r2SCAN meta-GGA gives MnPdRhO$_{6}$ (P$\bar{3}$1c) a ΔH$_{f}$ of -0.98 eV atom⁻¹. r2SCAN meta-GGA gives Y6ZnSe5 (C2/m) a ΔH$_{f}$ of -1.79 eV atom⁻¹. r2SCAN meta-GGA predicts that Sc5Rh6Al (Immm) has a ΔH$_{f}$ of -1.09 eV atom⁻¹. r2SCAN+rVV10 gives Cs3UNp2S6 (C2/m) a ΔH$_{f}$ of -1.88 eV atom⁻¹. r2SCAN+rVV10 predicts that RbTlPSe$_{4}$ (P2$_{1}$/m) has a ΔH$_{f}$ of -0.50 eV atom⁻¹. r2SCAN meta-GGA predicts that Rb$_{2}$MgPd$_{2}$O$_{6}$ (C2/m) has a ΔH$_{f}$ of -1.35 eV atom⁻¹. r2SCAN+U gives Ca4MnFe3Si10O30 (P1) a ΔH$_{f}$ of -2.90 eV atom⁻¹. r2SCAN+U gives Ca$_{4}$Fe$_{3}$CrO$_{10}$ (P2$_{1}$/c) a ΔH$_{f}$ of -2.54 eV atom⁻¹. r2SCAN+rVV10 predicts that Cs$_{3}$Ce$_{3}$ThSe$_{8}$ (R$\bar{3}$m) has a ΔH$_{f}$ of -2.02 eV atom⁻¹. r2SCAN+rVV10 gives ZnGa$_{2}$Te$_{2}$S$_{2}$ (C2) a ΔH$_{f}$ of -0.62 eV atom⁻¹. r2SCAN+rVV10 gives Re$_{2}$SCl$_{8}$ (C2/m) a ΔH$_{f}$ of -0.74 eV atom⁻¹. r2SCAN meta-GGA gives LaYMn4Si4 (P4/mmm) a ΔH$_{f}$ of -0.63 eV atom⁻¹. r2SCAN meta-GGA predicts that Y4GaSb (C2/c) has a ΔH$_{f}$ of -0.69 eV atom⁻¹. r2SCAN+U gives Rb3U2O7 (Cmcm) a ΔH$_{f}$ of -2.93 eV atom⁻¹. r2SCAN meta-GGA predicts that Sc$_{2}$Ir$_{2}$Ga$_{3}$Ge (Cm) has a ΔH$_{f}$ of -0.80 eV atom⁻¹. r2SCAN+rVV10 gives RbNa2I3 (Immm) a ΔH$_{f}$ of -1.51 eV atom⁻¹. r2SCAN meta-GGA gives KCoNpS3 (P21/m) a ΔH$_{f}$ of -1.46 eV atom⁻¹. r2SCAN meta-GGA predicts that Sr$_{4}$Pd$_{4}$O$_{11}$ (Pm) has a ΔH$_{f}$ of -1.60 eV atom⁻¹. r2SCAN+rVV10 gives K$_{2}$InBiO (P2$_{1}$/m) a ΔH$_{f}$ of -0.98 eV atom⁻¹. r2SCAN meta-GGA predicts that NaSiON (Pca2$_{1}$) has a ΔH$_{f}$ of -1.92 eV atom⁻¹. r2SCAN meta-GGA gives Nd$_{2}$Co$_{3}$Ge$_{5}$ (Ibam) a ΔH$_{f}$ of -0.53 eV atom⁻¹. r2SCAN+U predicts that Ba(VO)$_{2}$(PO$_{4}$)$_{2}$ (P2$_{1}$/c) has a ΔH$_{f}$ of -2.74 eV atom⁻¹. r2SCAN meta-GGA predicts that K2ScPuO6 (Fm-3m) has a ΔH$_{f}$ of -2.71 eV atom⁻¹. r2SCAN meta-GGA gives Sr$_{2}$Au$_{3}$In (Fmmm) a ΔH$_{f}$ of -0.71 eV atom⁻¹.